First-principles data

DFT-HSE06 predicts that Mn2Ag2AsS6 (C2/c) (remark: doubtful: it includes the strain energy of another functional's geometry) has an energy relative to the C2/m order with 67% unlike pairs of -18.51 meV/atom.
optPBE-vdW gives Sr6AsP2At3 (C2/c) (remark: doubtful: it includes the strain energy of another functional's geometry) an energy relative to the C2/m order with 67% unlike pairs of 0.001 meV/atom.
DFT-PBEsol gives HfSiGe2O8 (C2/m) (C2/m order with 33% unlike pairs) an energy relative to the C2/m order with 67% unlike pairs of 36.70 meV/atom.
DFT-r2SCAN gives Ta2TiO6 (Cm) an energy relative to the C2/m order with 67% unlike pairs of 0.863 meV/atom.
PET-OMat-S (machine-learned potential) gives Ti6AlGa2N3 (C2/m) (C2/m order with 33% unlike pairs) an energy relative to the C2/m order with 67% unlike pairs of -0.607 meV/atom.
r2SCAN-L gives RbAg2AuS2 (C2/c) (remark: doubtful: it includes the strain energy of another functional's geometry) an energy relative to the C2/m order with 67% unlike pairs of 0.906 meV/atom.
MS-B86bl predicts that HfZn3AlGa2 (C2/m) (C2/m order with 33% unlike pairs) (remark: doubtful: it includes the strain energy of another functional's geometry) has an energy relative to the C2/m order with 67% unlike pairs of 2.742 meV/atom.
DFT-r2SCAN predicts that FrAgCu2S2 (C2/c) (C2/c order) has an energy relative to the C2/m order with 67% unlike pairs of 1.473 meV/atom.
DFT-HSE06 predicts that HfSnPt2S8 (C2/m) (remark: doubtful: it includes the strain energy of another functional's geometry) has an energy relative to the C2/m order with 67% unlike pairs of 2.748 meV/atom.
DFT-PBEsol gives Fr3CuAg2Bi2 (P-1) (P-1 order with 67% unlike pairs) an energy relative to the C2/m order with 67% unlike pairs of -0.017 meV/atom.
DFT-HSE06 gives Cd3ZnHg2O6 (C2/m) (C2/m order with 33% unlike pairs) (remark: doubtful: it includes the strain energy of another functional's geometry) an energy relative to the C2/m order with 67% unlike pairs of -11.80 meV/atom.
DFT-HSE06 gives LaY2In3Se6 (C2/c) an energy relative to the C2/m order with 67% unlike pairs of -0.467 meV/atom.